Computed values

crystal; symmetry; case; method; remark; result
Ca3MgN; Pm-3m, cubic; -; DFT (PBEsol); -; DOS near E_F (about ±0.4 eV) 0.688 states/eV per atom
Ca4Sn2N; I41/amd, tetragonal; (001) face, t_film = 7.2 Å; DFT (LDA); doubtful: it includes the strain energy of another functional's geometry; surface formation energy 0.73 J/m²
Mg2Ag3In; P-3m1, trigonal; (11-20) face, t_film = 9.4 Å; DFT (r2SCAN); -; computed band gap 0.00 eV
Hg3Zn3Se4Te2; Cm, monoclinic; neutral Te vacancy (next to 2 Hg and 2 Zn), 36-atom supercell; hybrid DFT (HSE06); -; "average outward displacement of the defect's nearest neighbors -0.193 Å; largest displacement of a host atom 0.898 Å"
CsRbSn2O3; R-3m, rhombohedral; neutral Sn vacancy, 28-atom supercell; r2SCAN+D3(BJ); doubtful: the moment doesn't fit the electron count, so bands are partly filled on this k-mesh; "net magnetic moment of the simulation cell (spin only) 1.482 μ_B; max. atomic spin moment m_s 0.117 μ_B"
CdZn3Se3Te; Imm2, orthorhombic; -; DFT (PBEsol); -; computed band gap 0.48 eV
Rb4K8SbAsBi2; Imm2; -; hybrid DFT (HSE06); -; "ρ 2.887 g/cm^3; nearest-neighbor distance averaged over all atoms 3.528 Å; lattice parameter a 6.273 Å; unit cell dimension b 21.43 Å; unit-cell edge length c 10.86 Å; average distance from Sb to its 11 nearest neighbors 3.850 Å"
RhPtPdSn; Pmmm; neutral Pt-on-Sn antisite, 32-atom cell; hybrid DFT (HSE06); -; DOS near E_F (about ±0.4 eV) 0.708 states/eV per atom
Ca2ScRh7P3; I-4m2, tetragonal; neutral Rh vacancy (site 2 of 4), vs. pure elements, 26 atoms/cell; DFT (r2SCAN); -; ΔE_f 1.13 eV
Ba2RhCu2; R-3m, rhombohedral; substitutional Zn impurity at the Cu site, substitution level 1/14; DFT (r2SCAN); -; energy of substitution -0.36 eV
Ru3CoRh2Al6; Cmmm, orthorhombic; neutral Ru vacancy (site 2 of 2), 36-atom supercell; SG4; -; DOS near E_F (about ±0.4 eV) 0.496 states/eV per atom
NaAgTl2F6; R3, rhombohedral; substitutional Cl impurity at the F site (2-fold site), substitution level 1/18; SevenNet-l3i5+D3(BJ) (machine-learned potential); -; energy of substitution 1.45 eV